Simulation summary

compound, symmetry, system, method, remark, result
triclinic Ga4Al4P7As, "P1, triclinic", "neutral hydrogen interstitial, 32-atom cell, from the pure elements", SevenNet-0 (machine-learned potential), -, formation energy 0.63 eV
hexagonal YScPt, "P-62m, hexagonal", -, PET-OMAD-S (machine-learned potential), -, volume 21.8 Å³/atom
triclinic MnI4, "P-1, triclinic", -, HISS, "doubtful: the k-mesh, or the interpolation on it, may be too coarse", calculated gap between filled and empty levels 0.189 eV
trigonal SrCaAg2As2, "P-3m1, trigonal", "neutral arsenic-on-silver antisite defect, 24-atom cell, from the pure elements", DFT-LDA, doubtful: it includes the strain energy of another functional's geometry, formation energy 0.71 eV
cubic Mg7TiH16, "Fm-3m, cubic", "neutral titanium-on-magnesium antisite defect (site 2 of 2), 24-atom cell, from the pure elements", HSE, doubtful: it includes the strain energy of another functional's geometry, formation energy -1.45 eV
tetragonal NbZn2Al, "P4/mmm, tetragonal", "neutral missing niobium atom, 32-atom cell, from the pure elements", PET-OMat-S (machine-learned potential), -, formation energy 1.64 eV
monoclinic Al3As2Sb, "Pm, monoclinic", "neutral antimony-on-arsenic antisite defect (site 3 of 4), 48-atom cell", HSE, -, mean outward shift of the defect site's first shell of neighbours 0.140 Å; largest shift of a host atom 0.147 Å
cubic Cr, "Im-3m, cubic", "neutral native chromium interstitial, 32-atom cell, from the pure elements", PET-OMAD-S (machine-learned potential), -, formation energy 6.35 eV
tetragonal Ti3Co2, "P4/mmm, tetragonal", -, r²SCAN, -, lattice constant a 2.981 Å; lattice constant c 15.82 Å; density 6.175 g/cm³; mean distance to the nearest neighbour 2.609 Å; shortest distance between two atoms 2.570 Å
hexagonal Zr2V3Ir, "P6_3/mmc, hexagonal", -, PET-OMAD-S (machine-learned potential), -, volume 15.9 Å³/atom
hexagonal BaAuO2, "P6_3/mmc, hexagonal", "nitrogen atom occupying an oxygen lattice site, 1 in 16", HSE, "doubtful: the cells may be in different spin or electronic states, so their differences needn't come from the stated change", density of states within about 0.4 eV of the Fermi level 0.806 states/eV per atom
monoclinic Au7Sb3, "C2/m, monoclinic", -, r²SCAN, -, density of states within about 0.4 eV of the Fermi level 0.350 states/eV per atom
Hf2Zr7, P-62m, "(10-10) surface, 7.5 Å film", PET-OMat-S (machine-learned potential), -, surface energy 1.75 J/m2
(11-20) rhombohedral MgCdSTe surface, "R3m, rhombohedral", 8.6 Å film, GGA-PBEsol, -, ionization energy 5.58 eV
HfZrSSe3, P-3m1, "Bi substituting for Hf, 1 in 8", PET-OMat-S+D3(BJ) (machine-learned potential), -, substitution energy 4.22 eV
(10-10) hexagonal SrMgAl4 surface, "P6/mmm, hexagonal", 8.0 Å film, HSEsol, -, calculated band gap 0.00 eV
(11-20) trigonal ordered In0.75Al0.25Sb surface, "P3m1, trigonal", 9.1 Å film, HSE, -, calculated band gap 1.59 eV
(001) tetragonal Ni5Cu4 surface, "I4/mmm, tetragonal", 3.5 Å film, HSE12s, -, density of states within about 0.2 eV of the Fermi level 0.309 states/eV per atom; spin polarisation near the Fermi level -5.77 %; largest spin moment on one atom 1.091 μB
trigonal ordered PdSe0.75S1.25, "P3m1, trigonal", -, rVV10, -, density of states within about 0.4 eV of the Fermi level 0.387 states/eV per atom; energy of mixing from PdSe2 and PdS2 in the P-3m1 structure 3.124 meV/atom
GaAlNAs, Pmn21, -, GGA-PBEsol, -, volume 15.5 Å³/atom
Sc2Au4ZnGa, R-3m, "(11-20) surface, 4.6 Å film", HSE, doubtful: it includes the strain energy of another functional's geometry, surface energy 1.03 J/m2
(001) tetragonal Ca2RhN2 surface, "I4/mmm, tetragonal", 6.1 Å film, optB88-vdW, -, density of states within about 0.2 eV of the Fermi level 0.925 states/eV per atom
rhombohedral HfV2MoO6, "R3, rhombohedral", -, r²SCAN, doubtful: two programs disagree under PBEsol, lattice constant a 4.987 Å; lattice constant c 14.98 Å
(100) tetragonal Rh4Zn3Sb surface, "I4/mmm, tetragonal", 8.6 Å film, GGA-PBEsol, -, surface energy 1.65 J/m2